DFT results

According to finite-field PBEsol, those unreacted Si-H bonds that were held in place (7 per cell) around the step Cl* + H* → HCl(g) (at two bonded surface atoms (Si-Cl and Ge-H)) on otherwise H-covered Si(110) (1.3 nm² cell) (remark: not checked against measurements; the product may have lower forms; each bond is taken as a local mode) has a total IR intensity of their stretching modes after the reaction step (electric field normal to the surface) of 48 km/mol.
According to finite-field PBEsol, those unreacted O-H bonds that were held in place (4 per cell) around the step Mg-O-H* + Hf(NMe2)4 → Mg-O-Hf(NMe2)3* + HNMe2 (earlier: MgCp2 binds at O-H and loses Cp as CpH, then H2O replaces the grafted group's Cp with OH, releasing CpH) on α-cristobalite SiO2(101) surface with 4.9 single silanol groups per nm² (computational cell 1.6 nm² in area) (remark: not checked against measurements; other bonds also changed, which the equation doesn't show; each bond is taken as a local mode) has a pre-reaction IR intensity summed over their stretching modes, with the field perpendicular to the surface of 22 km/mol.
According to finite-field PBEsol, those unreacted N-H bonds that were held in place (10 per cell) around the step N-H* + HfI4 → N-HfI3* + HI on β-Si3N4(0001) surface terminated with 6.0 NH2 and 6.0 NH per nm² (computational cell 1.5 nm² in area) (remark: not checked against measurements; each bond is taken as a local mode) has a pre-reaction IR intensity summed over their stretching modes, with the field perpendicular to the surface of 133 km/mol.
According to finite-field PBEsol, those unreacted Si-H bonds that were held in place (3 per cell) around the step Si-H* + MoO2Cl2 → Si-MoO2Cl* + HCl on H/Si0.5Ge0.5(100)-(2×1) with two H per dimer (one on each atom) (computational cell 1.2 nm² in area) (remark: not checked against measurements; one random arrangement of the alloy; the product may have lower forms; each bond is taken as a local mode) has a total IR intensity of their stretching modes after the reaction step (electric field normal to the surface) of 19 km/mol.
At the finite-field PBEsol level, those unreacted O-H bonds that were held in place (11 per cell) around the step O-H* + O-HfCl3* → (O)2HfCl2* + HCl (earlier: HfCl4 binds at O-H and loses Cl as HCl) on hydroxyl-terminated α-Al2O3(0001) (15.3 μ-OH/nm²) (computational cell 1.4 nm² in area) (remark: not checked against measurements; the product may have lower forms; each bond is taken as a local mode) shows a total IR intensity of their stretching modes after the reaction step (electric field normal to the surface) of 54 km/mol.